Calculated properties

Calculations on the antiphase boundary on (110) in gallium antimonide [No. 216] (under 3% compressive strain along the plane's normal, counting the work against that constant stress, repeated every 30 Å) with r2SCAN meta-GGA (remark: not checked against measurements) yield a calculated band gap narrowing of 0.137 eV, a valence band edge relative to the perfect crystal's of 0.121 eV and a conduction band edge relative to the perfect crystal's of -0.016 eV.

With HSE06 on r2SCAN geometries, we obtain for the inversion domain boundary of the type IDB* on (10-10) in aluminum nitride [No. 186] (under 2% compressive biaxial strain in the plane, repeated every 30 Å) (remark: not checked against measurements) a calculated band gap narrowing of 0.083 eV, a valence band edge relative to the perfect crystal's of 0.064 eV, a conduction band edge relative to the perfect crystal's of -0.019 eV and a calculated band gap without the fault of 5.758 eV.

With TASK on r2SCAN geometries, we obtain for the coherent twin boundary on (111) in aluminum arsenide [No. 216] (a rotation twin, under 3% tensile strain along the plane's normal, counting the work against that constant stress, repeated every 34 Å) (remark: not checked against measurements; a shift away from the gap comes only from the repetition) a calculated band gap narrowing of -0.050 eV, a valence band edge relative to the perfect crystal's of 0.009 eV and a conduction band edge relative to the perfect crystal's of 0.059 eV.

Calculations on the I1 stacking fault on (0001) in beryllium oxide [No. 186] (under 2% tensile biaxial strain in the plane, repeated every 50 Å) with TASK on r2SCAN geometries (remark: not checked against measurements) yield a calculated band gap narrowing of 0.039 eV, a valence band edge relative to the perfect crystal's of 0.012 eV and a conduction band edge relative to the perfect crystal's of -0.026 eV.

With HSE06 on r2SCAN geometries, we obtain for the antiphase boundary on (110) in indium phosphide [No. 216] (after sliding sideways from the ideal structure, repeated every 29 Å) (remark: not checked against measurements) a calculated band gap narrowing of 0.422 eV, a valence band edge relative to the perfect crystal's of 0.420 eV, a conduction band edge relative to the perfect crystal's of -0.002 eV and a calculated band gap without the fault of 1.350 eV.

Calculations on the twin lamella three spacings thick on (111) in zinc telluride [No. 216] (both faces together, repeated every 53 Å) with r2SCAN meta-GGA (remark: not checked against measurements; a shift away from the gap comes only from the repetition) yield a calculated band gap narrowing of -0.001 eV, a valence band edge relative to the perfect crystal's of 0.008 eV and a conduction band edge relative to the perfect crystal's of 0.008 eV.

With r2SCAN meta-GGA, we obtain for the I2 stacking fault on (0001) in cadmium selenide [No. 186] (repeated every 50 Å) (remark: not checked against measurements) a calculated band gap narrowing of 0.015 eV, a valence band edge relative to the perfect crystal's of 0.002 eV and a conduction band edge relative to the perfect crystal's of -0.013 eV.

With HSE06 on r2SCAN geometries, we obtain for the intrinsic stacking fault on (111) in gallium nitride [No. 216] (repeated every 44 Å) (remark: a shift away from the gap comes only from the repetition; may be wrong, to judge by measurements) a calculated band gap narrowing of 0.017 eV, a valence band edge relative to the perfect crystal's of 0.031 eV and a conduction band edge relative to the perfect crystal's of 0.014 eV.

Calculations on the I1 stacking fault on (0001) in ZnS [P63mc] (repeated every 47 Å) with TASK on r2SCAN geometries (remark: not checked against measurements; a shift away from the gap comes only from the repetition) yield a calculated band gap narrowing of 0.009 eV, a valence band edge relative to the perfect crystal's of -0.001 eV and a conduction band edge relative to the perfect crystal's of -0.010 eV.

Calculations on the intrinsic stacking fault on (111) in silicon carbide [No. 216] (under 3% compressive strain along the plane's normal, counting the work against that constant stress, repeated every 49 Å) with TASK on r2SCAN geometries (remark: not checked against measurements; a shift away from the gap comes only from the repetition; not converged with the faults' spacing) yield a calculated band gap narrowing of 0.016 eV, a valence band edge relative to the perfect crystal's of 0.027 eV and a conduction band edge relative to the perfect crystal's of 0.011 eV.

With TASK on r2SCAN geometries, we obtain for the antiphase boundary on (110) in aluminum phosphide [No. 216] (after sliding sideways from the ideal structure, repeated every 29 Å) (remark: not checked against measurements) a calculated band gap narrowing of 0.910 eV, a valence band edge relative to the perfect crystal's of 0.820 eV and a conduction band edge relative to the perfect crystal's of -0.090 eV.

Calculations on the antiphase boundary on (110) in cadmium telluride [No. 216] (after sliding sideways from the ideal structure, under 2% compressive biaxial strain in the plane, repeated every 31 Å) with TASK on r2SCAN geometries (remark: not checked against measurements) yield a calculated band gap narrowing of 0.922 eV, a valence band edge relative to the perfect crystal's of 0.416 eV and a conduction band edge relative to the perfect crystal's of -0.506 eV.

With r2SCAN meta-GGA, we obtain for the inclusion of four hexagonally stacked layers on (111) in cadmium sulfide [No. 216] (both faces together, repeated every 54 Å) (remark: not checked against measurements; a shift away from the gap comes only from the repetition) a calculated band gap narrowing of 0.006 eV, a valence band edge relative to the perfect crystal's of 0.021 eV and a conduction band edge relative to the perfect crystal's of 0.015 eV.

With HSE06 on r2SCAN geometries, we obtain for the I1 stacking fault on (0001) in ZnO [P63mc] (repeated every 50 Å) (remark: may be wrong, to judge by measurements) a calculated band gap narrowing of 0.025 eV, a valence band edge relative to the perfect crystal's of 0.013 eV and a conduction band edge relative to the perfect crystal's of -0.012 eV.

Calculations on the intrinsic stacking fault on (111) in InAs [F-43m] (repeated every 49 Å) with r2SCAN meta-GGA (remark: not checked against measurements; a shift away from the gap comes only from the repetition) yield a calculated band gap narrowing of -0.003 eV, a valence band edge relative to the perfect crystal's of 0.009 eV and a conduction band edge relative to the perfect crystal's of 0.012 eV.

With TASK on r2SCAN geometries, we obtain for the intrinsic stacking fault on (111) in germanium [No. 227] (under 2% compressive biaxial strain in the plane, repeated every 46 Å) (remark: not checked against measurements; a shift away from the gap comes only from the repetition) a calculated band gap narrowing of -0.003 eV, a valence band edge relative to the perfect crystal's of 0.038 eV and a conduction band edge relative to the perfect crystal's of 0.041 eV.

Calculations on the coherent twin boundary on (111) in BN [F-43m] (a rotation twin, under 3% tensile strain along the plane's normal, counting the work against that constant stress, repeated every 34 Å) with HSE06 on r2SCAN geometries (remark: not checked against measurements; a shift away from the gap comes only from the repetition) yield a calculated band gap narrowing of -0.051 eV, a valence band edge relative to the perfect crystal's of 0.013 eV and a conduction band edge relative to the perfect crystal's of 0.065 eV.

With HSE06 on r2SCAN geometries, we obtain for the antiphase boundary on (110) in BAs [F-43m] (after sliding sideways from the ideal structure, repeated every 30 Å) (remark: not checked against measurements) a calculated band gap narrowing of 0.328 eV, a valence band edge relative to the perfect crystal's of 0.042 eV, a conduction band edge relative to the perfect crystal's of -0.286 eV and a calculated band gap without the fault of 1.827 eV.